Computed values

transition-state theory on r2SCAN+rVV10 predicts that HfI4 adsorbed on a full inhibitor layer of acetic acid (bound by AcOH → C2H3O2* + ½ H2; 6.7 per nm²), less one molecule per cell, on Cu (111), bare (surface cell area 1.48 nm², p = 10 Pa) (remark: not checked against measurements; with estimated vibrations) has a log10 of the equilibrium fractional coverage by the intact molecule, ignoring reactions (250 °C) of -7.9.
transition-state theory on HSE06-D3(BJ)//r2SCAN+rVV10 predicts that H2O adsorbed on a full inhibitor layer of methoxytrimethylsilane (bound by SiMe3(OMe) + H* → SiC3H9* + CH4O; 2.5 per nm²) on a-HfO₂ with a surface OH coverage of 6.7 per nm² (surface cell area 1.19 nm², p = 10 Pa) (remark: r2SCAN+rVV10 missed its lab check on layers' densities and losses; one patch of a glass that a learned potential made) has a log10 of the equilibrium fractional coverage by the intact molecule, ignoring reactions (250 °C) of -4.3.
transition-state theory on r2SCAN+rVV10 gives H2O adsorbed on a full inhibitor layer of acetylacetone (enol) (bound by Hacac + OH* → C5H7O2* + H2O; 2.8 per nm²) on native copper oxide modeled as Cu₂O(100) with 5.6 bridging OH nm⁻² (surface cell area 1.43 nm², p = 10 Pa) (remark: this method missed its lab check on layers' densities and losses) a log10 of the equilibrium fractional coverage by the intact molecule, ignoring reactions (250 °C) of -7.4.
transition-state theory on r2SCAN+rVV10 predicts that H2 adsorbed on a full inhibitor layer of butanethiol (bound by BuSH + OH* → C4H9S* + H2O; 2.7 per nm²) on a-TiO₂ with a surface OH coverage of 4.1 per nm² (surface cell area 1.46 nm², p = 10 Pa) (remark: this method missed its lab check on layers' densities and losses; one patch of a glass that a learned potential made) has a log10 of the equilibrium fractional coverage by the intact molecule, ignoring reactions (250 °C) of -7.6.
transition-state theory on rev-vdW-DF2//r2SCAN+rVV10 predicts that HfCl4 adsorbed on a full inhibitor layer of butanethiol (bound by BuSH → C4H9S* + ½ H2; 5.7 per nm²) on Ru (0001), bare (surface cell area 1.57 nm², p = 10 Pa) (remark: not checked against measurements; with estimated vibrations) has a log10 of the equilibrium fractional coverage by the intact molecule, ignoring reactions (250 °C) of -10.5.
transition-state theory on optB88-vdW//r2SCAN+rVV10 predicts that Mo(CO)6 adsorbed on a full inhibitor layer of butanethiol (bound by BuSH → C4H9S* + ½ H2; 5.9 per nm²), less one molecule per cell, on bare Mo(110) (1.54 nm² cell, gas at 10 Pa) (remark: not checked against measurements; with estimated vibrations) has a log10 of the equilibrium fractional coverage by the intact molecule, ignoring reactions (250 °C) of -8.7.
transition-state theory on r2SCAN+rVV10 gives tris(dimethylamino)silane adsorbed on a full inhibitor layer of (dimethylamino)trimethylsilane (bound by SiMe3(NMe2) → SiC5H14N* + ½ H2; 2.0 per nm²), less one molecule per cell, on W (110), bare (surface cell area 1.48 nm², p = 10 Pa) (remark: not checked against measurements; with estimated vibrations) a log10 of the equilibrium fractional coverage by the intact molecule, ignoring reactions (250 °C) of -3.9.
transition-state theory on optB88-vdW//r2SCAN+rVV10 predicts that tetrakis(ethylmethylamido)hafnium adsorbed on a full inhibitor layer of butylphosphonic acid (bound by BuPO3H2 + OH* → PC4H10O3* + H2O; 3.4 per nm²) on amorphous SiO2 with 4.1 OH per nm² (1.45 nm² cell, gas at 10 Pa) (remark: not checked against measurements; one patch of a glass that a learned potential made; the slab has a lower form; with estimated vibrations) has a log10 of the equilibrium fractional coverage by the intact molecule, ignoring reactions (250 °C) of -4.2.
transition-state theory on rev-vdW-DF2//r2SCAN+rVV10 gives MoO2Cl2 adsorbed on a full inhibitor layer of CF3C2H4SH (bound by CF3C2H4SH + OH* → C3H4SF3* + H2O; 2.7 per nm²), less one molecule per cell, on a-Al₂O₃ with a surface OH coverage of 7.2 per nm² (surface cell area 1.11 nm², p = 10 Pa) (remark: not checked against measurements; one patch of a glass that a learned potential made; the slab has a lower form; with estimated vibrations) a log10 of the equilibrium fractional coverage by the intact molecule, ignoring reactions (400 °C) of -5.5.
transition-state theory on rev-vdW-DF2//r2SCAN+rVV10 predicts that MoCl5 adsorbed on a full inhibitor layer of butanethiol (bound by BuSH + OH* → C4H9S* + H2O; 3.1 per nm²) on a-Ta₂O₅ with a surface OH coverage of 4.7 per nm² (surface cell area 1.27 nm², p = 10 Pa) (remark: not checked against measurements; one patch of a glass that a learned potential made; other bonds change too; the slab has a lower form; with estimated vibrations) has a log10 of the equilibrium fractional coverage by the intact molecule, ignoring reactions (400 °C) of -4.6.
transition-state theory on r2SCAN+rVV10 predicts that WCl5 adsorbed on a full inhibitor layer of aniline (bound by aniline → C6H6N* + ½ H2; 4.5 per nm²) on bare TiN(100) surface (surface cell area 1.78 nm², p = 10 Pa) (remark: not checked against measurements; its electronic state is in doubt; the adsorbed precursor is ionized, so this holds only at about one per cell; with estimated vibrations) has a log10 of the equilibrium fractional coverage by the intact molecule, ignoring reactions (400 °C) of -7.9.
transition-state theory on rev-vdW-DF2//r2SCAN+rVV10 gives H2O adsorbed on a full inhibitor layer of (dimethylamino)trimethylsilane (bound by SiMe3(NMe2) + H* → SiC3H9* + C2H7N; 2.7 per nm²) on a-MoO₃ with 4.1 OH/nm² (Mo native oxide model) (surface cell area 1.46 nm², p = 10 Pa) (remark: r2SCAN+rVV10 missed its lab check on layers' densities and losses; one patch of a glass that a learned potential made) a log10 of the equilibrium fractional coverage by the intact molecule, ignoring reactions (250 °C) of -8.8.